Calculated properties

Crystal  Case  Method  Remark  Result
Σ5 (310)[001] symmetric tilt GB in CsCl-type RuAl with Al on Ru sites  areal solute density 1.18 atoms/nm²  r2SCAN + Landauer transport  this method missed its lab check on pure metals' clean boundaries; may not be converged  increase in resistance-area product over the clean boundary -0.12 fΩ m²; Sharvin-corrected specific resistance 2.28 fΩ m²; mean electron reflection probability 74.8 %; ballistic Landauer conductance per unit area 0.3289 ×10¹⁵ S/m²
interstitial O at the asymmetric 61.9° grain boundary (1 -5 5)/(-7 -1 1) (Σ17) in bcc Mo  site ranked 57 of 60 from the most stable by a learned potential, 0.71 solute atoms per nm²  LAK + Landauer transport  the same calculation in r2SCAN missed its lab check on pure metals' clean boundaries  increase in resistance-area product over the clean boundary 0.026 fΩ m²; Sharvin-corrected specific resistance 1.05 fΩ m²; mean probability of electron backscattering into the (1 5̄ 5) grain for incidence from that grain 53.7 %; mean probability of electron backscattering into the (7̄ 1̄ 1) grain for incidence from that grain 56.3 %; ballistic Landauer conductance per unit area 0.5237 ×10¹⁵ S/m²
Co at the Σ7 (321)[-111] symmetric tilt grain boundary in bcc W  substituting for W, 2.66 solute atoms per nm²  r2SCAN + Landauer transport  this method missed its lab check on pure metals' clean boundaries; the functionals differ widely on the added resistance; what a magnetic solute adds depends strongly on the functional; the functionals differ on the solute's moment; may not be converged  increase in resistance-area product over the clean boundary 0.060 fΩ m²; Sharvin-corrected specific resistance 1.23 fΩ m²; mean electron reflection probability 50.5 %; ballistic Landauer conductance per unit area 0.4104 ×10¹⁵ S/m²
Cl at the asymmetric 52.2° grain boundary (3 4̄ 0)/(2 1̄1 10) (Σ75) in fcc Cu  lowest arrangement found, 8.34 solute atoms per nm²  r2SCAN + Landauer transport  this method missed its lab check on pure metals' clean boundaries; the solute changed the boundary's structure  increase in resistance-area product over the clean boundary 1.396 fΩ m²; Sharvin-corrected specific resistance 1.59 fΩ m²; mean electron reflection probability 65.0 %; ballistic Landauer conductance per unit area 0.4085 ×10¹⁵ S/m²
Al at the Σ5 (310)[001] symmetric tilt grain boundary in fcc Rh  sitting substitutionally on Rh positions, solute excess counted as 1.09 solute atoms per nm²  r2SCAN + Landauer transport  this method missed its lab check on pure metals' clean boundaries; may not be converged  increase in resistance-area product over the clean boundary 0.022 fΩ m²; Sharvin-corrected specific resistance 0.546 fΩ m²; mean electron reflection probability 56.4 %; ballistic Landauer conductance per unit area 1.032 ×10¹⁵ S/m²
S at the Σ = 9 (221)[11̄0] symmetric tilt grain boundary in fcc Ir  sitting substitutionally on Ir positions, solute excess counted as 2.25 solute atoms per nm²  PBEsol + spin-orbit coupling + Landauer transport  the same calculation in r2SCAN missed its lab check on pure metals' clean boundaries; may not be converged  increase in resistance-area product over the clean boundary 0.059 fΩ m²; Sharvin-corrected specific resistance 0.730 fΩ m²; mean electron reflection probability 57.8 %; ballistic Landauer conductance per unit area 0.7910 ×10¹⁵ S/m²
Sn at the symmetric Σ7 (213̄0)[0001] tilt GB in hexagonal close-packed Ru  sitting substitutionally on Ru positions, solute excess counted as 1.64 solute atoms per nm²  LAK + Landauer transport  the same calculation in r2SCAN missed its lab check on pure metals' clean boundaries; may not be converged  increase in resistance-area product over the clean boundary 0.183 fΩ m²; Sharvin-corrected specific resistance 0.762 fΩ m²; mean electron reflection probability 52.8 %; ballistic Landauer conductance per unit area 0.6935 ×10¹⁵ S/m²
NiAl (CsCl-type) Σ7(321)[1̄11] STGB with Al substituted for Ni  areal solute density 3.26 atoms/nm²  r2SCAN + Landauer transport  this method missed its lab check on pure metals' clean boundaries; the solute changed the boundary's structure; may not be converged  increase in resistance-area product over the clean boundary -0.007 fΩ m²; Sharvin-corrected specific resistance 0.733 fΩ m²; mean electron reflection probability 43.4 %; ballistic Landauer conductance per unit area 0.5924 ×10¹⁵ S/m²
MnP-type NiSi (110) twin boundary with Mn in place of Si  areal solute density 1.47 atoms/nm²  r2SCAN + Landauer transport  this method missed its lab check on pure metals' clean boundaries; what a magnetic solute adds depends strongly on the functional; may not be converged  increase in resistance-area product over the clean boundary 0.14 fΩ m²; Sharvin-corrected specific resistance 1.32 fΩ m²; mean electron reflection probability 44.3 %; ballistic Landauer conductance per unit area 0.3370 ×10¹⁵ S/m²
Ag substituting for Sc at the Σ5 (210)[001] symmetric tilt grain boundary in L12 Al3Sc  0.89 solute atoms per nm²  r2SCAN + Landauer transport  this method missed its lab check on pure metals' clean boundaries; may not be converged  increase in resistance-area product over the clean boundary 0.21 fΩ m²; Sharvin-corrected specific resistance 1.75 fΩ m²; mean electron reflection probability 50.2 %; ballistic Landauer conductance per unit area 0.2869 ×10¹⁵ S/m²
Ir replacing Al at an asymmetric grain boundary of CsCl-type IrAl (Σ = 75, boundary planes (3 4̄ 0) and (2 1̄1 10), misorientation angle 52.2°)  most stable configuration found, antisite areal density 2.98 nm⁻²  LAK + Landauer transport  the same calculation in r2SCAN missed its lab check on pure metals' clean boundaries; includes any change in the boundary's own structure; may not be converged  increase in resistance-area product over the clean boundary -1.37 fΩ m²
Si substituting for Ti at the (113) twin boundary in C54 TiSi2  2.79 solute atoms per nm², with a the shortest axis and c the longest  r2SCAN + Landauer transport  this method missed its lab check on pure metals' clean boundaries; may not be converged  increase in resistance-area product over the clean boundary 0.61 fΩ m²; Sharvin-corrected specific resistance 2.28 fΩ m²; mean electron reflection probability 57.8 %; ballistic Landauer conductance per unit area 0.2533 ×10¹⁵ S/m²
P substituting for Cu at the (211) twin boundary in θ-CuAl2  1.36 solute atoms per nm²  r2SCAN + Landauer transport  this method missed its lab check on pure metals' clean boundaries; may include another fault beside the boundary; may not be converged  increase in resistance-area product over the clean boundary 0.056 fΩ m²; Sharvin-corrected specific resistance 0.970 fΩ m²; mean electron reflection probability 48.0 %; ballistic Landauer conductance per unit area 0.4952 ×10¹⁵ S/m²
Σ11 (113) symmetric tilt grain boundary about the [11̄0] axis in fluorite CoSi₂, with Mn substituting for Co  areal solute density 1.07 atoms/nm²  PBEsol + Landauer transport  the same calculation in r2SCAN missed its lab check on pure metals' clean boundaries; the functionals differ widely on the added resistance; what a magnetic solute adds depends strongly on the functional; the functionals differ on the solute's moment; may not be converged  increase in resistance-area product over the clean boundary 0.020 fΩ m²; Sharvin-corrected specific resistance 1.89 fΩ m²; mean electron reflection probability 60.5 %; ballistic Landauer conductance per unit area 0.3204 ×10¹⁵ S/m²